Calculated properties

Fe2As2O7 (#12); vdW-DF-cx; density of states within about 0.4 eV of the Fermi level 0.471 states/eV per atom; spin polarisation near the Fermi level -88.47 %; largest spin moment on one atom 3.730 μB
Zr2Lu3YP6 (#38), (010) biaxial strain, ε = +1.5%; PBEsol; density of states within about 0.4 eV of the Fermi level 0.270 states/eV per atom; energy relative to the unstrained cell 7.904 meV/atom; mean in-plane stress, positive in tension 4.132 GPa
ScTiSi (P4/nmm); LDA; density of states within about 0.4 eV of the Fermi level 0.950 states/eV per atom
Co5AlIn2 (I4/mmm); WC; density of states within about 0.4 eV of the Fermi level 1.096 states/eV per atom; spin polarisation near the Fermi level -48.03 %; largest spin moment on one atom 1.845 μB
Ag4SiGeSe2S4 (#8); AM05; density of states within about 0.4 eV of the Fermi level 0.090 states/eV per atom
Ag2Ti2ScIn (#107); HSE06; density of states within about 0.4 eV of the Fermi level 0.551 states/eV per atom; spin polarisation near the Fermi level 2.91 %; largest spin moment on one atom 1.472 μB
Ga2Al2YSr (#44); vdW-DF2; density of states within about 0.4 eV of the Fermi level 0.550 states/eV per atom; energy of mixing from SrYAl4 and SrYGa4 in the F-43m structure 1.183 meV/atom
CdAlZn4Ti6 (#12); PBEsol+SOC; density of states within about 0.4 eV of the Fermi level 0.999 states/eV per atom; largest spin moment on one atom 0.173 μB; largest orbital moment on one atom, in size 0.003 μB; energy of mixing from Ti3Zn2Cd and Ti3Zn2Al in the Cmmm structure -0.085 meV/atom
TiIr4 (I4/m); PBEsol; density of states within about 0.4 eV of the Fermi level 0.693 states/eV per atom; highest zone-centre vibration of the computed cell 266.0 cm⁻¹
GaTi3N (#221); HSE06; density of states within about 0.4 eV of the Fermi level 0.747 states/eV per atom; highest zone-centre vibration of the computed cell 655.3 cm⁻¹
Ru4Ca2Sr2SiGe3 (#107); HSE06; density of states within about 0.4 eV of the Fermi level 0.243 states/eV per atom
ZrTa2CN2 (#6); PBEsol; density of states within about 0.4 eV of the Fermi level 0.445 states/eV per atom; highest zone-centre vibration of the computed cell 725.0 cm⁻¹
WMo2Cr3B6 (#5), constrained to the Ta3Mo2WB6 lattice; MS0; density of states within about 0.4 eV of the Fermi level 0.567 states/eV per atom
Mo3Ni (Pm-3n); PBEsol; density of states within about 0.4 eV of the Fermi level 1.072 states/eV per atom; shear modulus (Hill average) 115.9 GPa; Young's modulus (Hill average) 304.3 GPa; elastic constant C11 511.6 GPa; elastic constant C12 150.1 GPa; elastic constant C44 85.42 GPa
Ru2SrSi2 (#139); r2SCAN; density of states within about 0.4 eV of the Fermi level 0.373 states/eV per atom; highest zone-centre vibration of the computed cell 423.7 cm⁻¹
Sn3MoS6Se2 (#12); r²SCAN+SOC; density of states within about 0.4 eV of the Fermi level 0.470 states/eV per atom